{"compound": "La2AlTe", "space_group": "C2/m", "method": "r2SCAN", "B0 [GPa]": 46}
{"compound": "HfVBr6", "space_group": "No. 146", "method": "r2SCAN+U", "V/N [Å³/atom]": 31.0}
{"compound": "HfSiSe", "space_group": "No. 129", "method": "r2SCAN", "net spin moment [μB/atom]": 0.00}
{"compound": "Y3GaSe2", "space_group": "C2/m", "system": "temperature: 300, grain: 20", "method": "r2SCAN", "τ_4ph⁻¹/τ_tot⁻¹ for heat-carrying modes (r2SCAN-BTE, T = 300 K) [%]": 12.6, "thermal-conductivity-weighted median phonon mean free path at 300 K from r2SCAN BTE calculations [nm]": 34.0}
{"compound": "HfZrOs2", "space_group": "Fm-3m", "method": "r2SCAN", "net spin moment [μB/atom]": 0.00}
{"compound": "Ga2GeTe", "space_group": "No. 122", "method": "HSE06", "theoretical bandgap [eV]": 1.03}
{"compound": "CaCu2V2O8", "space_group": "No. 2", "method": "r2SCAN+U", "theoretical minimum direct band gap [eV]": 2.17}
{"compound": "antiperovskite Nd3PbN", "space_group": "Pm-3m", "method": "r2SCAN", "B0 [GPa]": 82}
{"compound": "Mg3ZnO4", "space_group": "No. 221", "method": "AMSET without the carriers' screening of phonons (r2SCAN's bands fitted to HSE06's, with spin-orbit coupling)", "polar optical phonon (POP) fraction of intrinsic electron scattering at 900 K [%]": 99, "AMSET n-type PF_best/PF_worst at 900 K and the optimal doping for the best axis": 1.0, "maximum n-type power factor along the best axis at 900 K (AMSET) [μW/(cm K²)]": 2.2, "σ (AMSET, ne = 10¹⁹ cm⁻³, T = 900 K) [S/cm]": 21, "μn from AMSET at 900 K and 10¹⁹ electrons/cm³ [cm² V⁻¹ s⁻¹]": 13}
{"compound": "ScTi2N3", "space_group": "No. 164", "method": "r2SCAN", "net spin moment [μB/atom]": 0.00}
{"compound": "Cs4HfO4", "space_group": "No. 14", "method": "r2SCAN", "heat of formation [eV atom⁻¹]": -2.23}
{"compound": "SrP2", "space_group": "No. 14", "method": "r2SCAN", "V/N [Å³/atom]": 24.5}